First-principles data

When the V_In⁰ defect in InAs [P3m1] (36-atom supercell, As-rich conditions) is calculated with PBEsol (remark: doubtful), the formation enthalpy is 2.89 eV.
When the (010) surface of InGaAlSb3 [Imm2] (4.4 Å film) is calculated with PBE+D3(BJ), the theoretical band gap is 0.86 eV.
When BaSrRuO4 [I4mm] is calculated with MACE-MPA-0 (machine-learned potential), the volume is 15.0 Å^3/atom.
We ran HSE06@PBE on TlGaTe2 [I4/mcm] and found that its theoretical minimum direct energy gap is 0.585 eV.
When GaAlB4N6 [P3m1] is calculated with MACE-MPA-0 (machine-learned potential), the bulk elastic modulus is 263 GPa.
We ran r2SCAN on a neutral Te-on-Ni antisite in NiAs-type NiTe [P63/mmc] (under +0.5% of biaxial strain in the (0001) plane, 32-atom cell) and found that its N(E) within ~0.4 eV of E_F is 0.607 states/eV per atom.
We ran MACE-MPA-0 (machine-learned potential) on InAl2GaO6 [Cm] and found that its G_VRH is 69.61 GPa, its modulus of elasticity (Hill average) is 181.2 GPa, its highest Γ-point phonon frequency of the simulation cell is 769.4 1/cm, its mixing enthalpy with respect to Cm InGa3O6 and Cm InAl3O6 is -1.812 meV/atom, its isotropic Poisson ratio (VRH) is 0.301 and its longitudinal acoustic velocity (polycrystalline average) is 7.054 km/s.
When a sheet of Al2SeS is calculated with PBEsol (remark: doubtful), the ionization potential is 6.09 eV.
When HfVS4 [C2/m] is calculated with PBE+D3(BJ), the N(E) within ~0.2 eV of E_F is 0.473 states/eV per atom, the spin polarization around the Fermi energy is 83.76 % and the highest spin moment of any atom is 0.929 μB.
We ran PBEsol on Nb3V [Pmma] and found that its volume is 16.4 Å^3/atom.
We ran LDA on Bi substituting for Hf in HfSnS4 [P-3m1] (1 in 4) (remark: doubtful: it includes the strain energy of another functional's geometry) and found that its ΔE_sub is 5.18 eV.
We ran PBEsol on NiAs-type NiBi [P63/mmc] and found that its N(E) within ~0.4 eV of E_F is 0.634 states/eV per atom.
When Ge3Hf2SiN8 [C2] is calculated with PET-MAD-S 1.6+D3(BJ) (machine-learned potential) (remark: doubtful: the cell and its end members may not have kept one structure), the mixing enthalpy with respect to C2 Ge3Si3N8 and C2 Ge3Hf3N8 is 6.920 meV/atom.
When the (010) face of BaAu2PbO4 [C2/m] (d_slab = 9.5 Å) is calculated with PBE (remark: doubtful), the N(E) within ~0.2 eV of E_F is 0.397 states/eV per atom.
When a sheet of HfTe2 [P-3m1] (2 layers) is calculated with r2SCAN, the WF is 4.85 eV.
When Zr2SnSiO8 [I-4m2] is calculated with rigid-ion Morse (force field), the volume is 12.2 Å^3/atom.
When a neutral N vacancy (next to 4 Hf and 2 Ti) in HfTiN2 [P4/mmm] (32-atom cell) is calculated with r2SCAN, the N(E) within ~0.4 eV of E_F is 0.395 states/eV per atom.
When the (100) face of BaZrGe2 [Pmn21] (d_slab = 5.8 Å) is calculated with PBEsol (remark: doubtful: it includes the strain energy of another functional's geometry), the γ_surf is 0.76 J/m2.
We ran PBEsol on Ba4ZrSnTi2O12 [Pmm2] and found that its theoretical band gap is 2.71 eV.
We ran WC on the (110) face of zinc-blende HgSe [F-43m] (d_slab = 10.9 Å) (remark: doubtful: it includes the strain energy of another functional's geometry) and found that its γ_surf is 0.19 J/m2.
When Ta2WNb3C3N3 [P31m] is calculated with PET-OMat-S (machine-learned potential), the elastic modulus C44 is 140.0 GPa, the isotropic Poisson ratio (VRH) is 0.287, the longitudinal acoustic velocity (polycrystalline average) is 6.750 km/s, the polycrystalline shear wave velocity is 3.689 km/s and the Θ_D (elastic) is 552.3 K.
We ran LDA on the Te_Se⁰ defect in Bi2Te2Se [R3m] (35-atom supercell, elemental reference states) (remark: doubtful: it includes the strain energy of another functional's geometry) and found that its formation enthalpy is 0.17 eV.
We ran MACE-MPA-0 (machine-learned potential) on Y3ScGaInN6 [Cm] and found that its Θ_D (elastic) is 444.5 K.
When Mo2SeS3 [Cm] is calculated with HSE06@PBE, the theoretical minimum direct energy gap is 1.911 eV.
When Al2InGa3N6 [C2/m] is calculated with PBE (remark: doubtful), the relative permittivity ε_r (electronic contribution, averaged over directions) is 7.551 and the directionally averaged long-wavelength refractive index is 2.748.
When the (010) face of IrCS4 [P21/c] (d_slab = 5.7 Å) is calculated with PBEsol, the γ_surf is 0.59 J/m2.
When the Ga_Sn defect (site 3 of 4) in Au3Cu5Sn8 [P2/m] (doped with 12.5% gallium) is calculated with r2SCAN (remark: doubtful: the k-mesh, or the interpolation on it, may be too coarse), the a is 5.212 Å, the lattice constant b is 4.145 Å and the c-axis lattice parameter is 14.59 Å.
We ran PET-OMat-S (machine-learned potential) on the V_N⁰ defect (site 4 of 4) in Zn2SnGeN4 [Pc] (32-atom supercell, elemental reference states) and found that its formation enthalpy is 1.63 eV.
We ran rVV10 on LaIrSi3 [I4mm] and found that its N(E) within ~0.2 eV of E_F is 0.326 states/eV per atom.
We ran PBE on Ni [Fm-3m] and found that its N(E) within ~0.2 eV of E_F is 1.695 states/eV per atom, its mean magnitude of the group velocity on the Fermi surface is 2.758 10⁵ m/s, its spin polarization around the Fermi energy is -79.49 % and its highest spin moment of any atom is 0.627 μB. Measurements on it find an ordered moment of 0.6 μB (fcc, for Ni, 0 K, neutron diffraction).
When ZrTiN2 [R-3m] is calculated with PBEsol, the a is 3.108 Å and the c-axis lattice parameter is 15.17 Å.
We ran r²SCAN+D3(BJ) on InGaO3 [R3c] and found that its effective mass of electrons is 0.21 mₑ.